Calculations on orthorhombic magnesium silicon nitride (space group Pna2_1) with DFT (r2SCAN) yield an average electron effective mass of 0.36 mₑ.